At the DFT (PBE) level, the tetragonal rutile VO$_2$ (001) surface (t$_{film}$ = 7.1 Å) shows a mean NN distance of 1.836 Å, a geometric slab thickness excluding atomic radii of 5.668 Å and a minimum distance between any two atoms of 1.771 Å. According to DFT (PBE), the PtNi (100) surface [C2/m] (t$_{film}$ = 13.1 Å) has a mean NN distance of 2.597 Å, a geometric slab thickness excluding atomic radii of 10.96 Å and a minimum distance between any two atoms of 2.590 Å. According to DFT (PBEsol), the InGa$_2$PAs$_2$ (100) surface [I$\bar{4}$m2] (t$_{film}$ = 6.1 Å) has a mean NN distance of 2.446 Å, a geometric slab thickness excluding atomic radii of 4.710 Å and a minimum distance between any two atoms of 2.356 Å. At the DFT (PBEsol) level, the ZnMn$_2$S$_3$ (001) surface [Immm] (t$_{film}$ = 10.7 Å) (remark: not the ground state) shows a mean NN distance of 2.388 Å, a geometric slab thickness excluding atomic radii of 9.113 Å and a minimum distance between any two atoms of 2.341 Å. According to DFT (PBEsol), the chalcopyrite AlCuTe$_2$ (110) surface (t$_{film}$ = 8.5 Å) has a mean NN distance of 2.537 Å, a geometric slab thickness excluding atomic radii of 7.153 Å and a minimum distance between any two atoms of 2.488 Å. According to DFT (PBE), the trigonal Te (0001) surface (t$_{film}$ = 9.9 Å) has a mean NN distance of 2.817 Å, a geometric slab thickness excluding atomic radii of 7.161 Å and a minimum distance between any two atoms of 2.731 Å. At the DFT (PBE) level, the (11-20) surface of ZrMoN2 [P-6m2] (4.5 Å film) shows a mean NN distance of 2.055 Å, a geometric slab thickness excluding atomic radii of 3.048 Å and a minimum distance between any two atoms of 2.025 Å. According to DFT (PBEsol), the BiAuNi$_2$ (110) surface [Fm$\bar{3}$m] (t$_{film}$ = 8.9 Å) has a mean NN distance of 2.612 Å, a geometric slab thickness excluding atomic radii of 7.567 Å and a minimum distance between any two atoms of 2.582 Å. At the DFT (PBE) level, the layered perovskite TiLaLiO$_4$ (100) surface (t$_{film}$ = 3.8 Å) shows a mean NN distance of 1.985 Å, a geometric slab thickness excluding atomic radii of 4.073 Å and a minimum distance between any two atoms of 1.767 Å. At the DFT (PBE) level, the B2 WTa (110) surface (t$_{film}$ = 9.2 Å) shows a mean NN distance of 2.755 Å, a geometric slab thickness excluding atomic radii of 6.793 Å and a minimum distance between any two atoms of 2.747 Å. According to PBE+D3(BJ), a two-dimensional structure of CdCaI$_4$ [P2/m] (1 monolayer) has a mean NN distance of 3.041 Å, a thickness between the outermost atoms of 3.602 Å, a unit-cell parameter a of 4.330 Å and a lattice constant b of 7.513 Å. At the DFT (PBEsol) level, the MnP-type NiSi (001) surface [Pnma] (t$_{film}$ = 8.3 Å) shows a mean NN distance of 2.252 Å, a geometric slab thickness excluding atomic radii of 6.751 Å and a minimum distance between any two atoms of 2.212 Å.